formula  space group  method  remark  formation energy [eV/atom]  expt.
orthorhombic NaSb₃O₄Br₂  No. 38  HSE06 hybrid DFT  -  -1.28  -
trigonal ordered CdS₀.₂₅Te₀.₇₅  No. 156  DFT (PBEsol)  -  -0.40  -
tetragonal Ni₁₂AlSb₃  No. 123  vdW-DF-C09  doubtful: it includes the strain energy of another functional's geometry  -0.15  -
monoclinic Mo₂ZrSnS₈  No. 10  rev-vdW-DF2  -  -0.87  -
Ni2B  I4/mcm  BLYP  doubtful: it includes the strain energy of another functional's geometry  -0.19  formation enthalpy = -63.8 kJ/mol (tetragonal, 298 K)
rhombohedral BaCuGe₂  No. 166  r2SCAN meta-GGA  -  -0.37  -
monoclinic Pb₅CdSn₂S₈  No. 8  PET-OMat-S (machine-learned potential)  -  -0.51  -
rhombohedral Ag₂Au₅  No. 166  OFR2  doubtful: it includes the strain energy of another functional's geometry  -0.03  -
orthorhombic Mo₂RhCo₅  No. 38  r2SCAN meta-GGA  -  0.06  -
TaHf7  I4/mmm  rev-vdW-DF2  doubtful: it includes the strain energy of another functional's geometry  0.16  -
monoclinic Hf₂SnSiO₈  No. 10  MACE-MPA-0 (machine-learned potential)  -  -2.90  -
monoclinic C₁₄H₈S₂  No. 14  rVV10  -  -0.05  -
orthorhombic TaRh₆Al₅  No. 65  MACE-MPA-0 (machine-learned potential)  -  -0.97  -
trigonal NbMo₃Se₇Te  No. 156  r2SCAN meta-GGA  doubtful: it includes the strain energy of another functional's geometry  -0.74  -
trigonal TiW₃C₂N₂  No. 156  RPA@PBEsol  doubtful: it includes the strain energy of another functional's geometry  -0.35  -
cubic MgIrLi₂  No. 216  mBEEF  -  -0.16  -